Computed values

We ran GFN1-xTB (tight binding) on SiGe4C in P3m1 (at 6 GPa) and found that its electronic DOS in a window of about ±0.2 eV centered on the Fermi energy is 0.114 states/eV per atom.